Computed values

Cl-terminated Si(100)-(2×1) (one Cl per dimer atom), O atom (in C4H12HfO4; bonded to C and Hf, and to Si of the surface; one of 2 alike) of reacted Hf(OMe)4 (turned into C4H12Cl2HfO4 (with Cl2 from the slab, on Si)), adsorbed at a surface density of 0.85 × 10¹⁴ per cm² by PBEsol ΔSCF on r2SCAN+rVV10 geometries (remark: its lab check passed, but had no case like this; other products may be lower) → core-level O 1s binding energy (from the vacuum level of the adsorbate-free surface, calibrated to one measured line) 537.90 eV
reaction NbI5(g) + 17/3 SiH4(g) → NbSi2(s) + 2/3 SiHI3(g) + 3 SiH3I(g) + 13/2 H2(g) by CCSD(T) with measured sublimation enthalpies and rev-vdW-DF2's formation energy of the solid → reaction enthalpy at 298 K -2.96 eV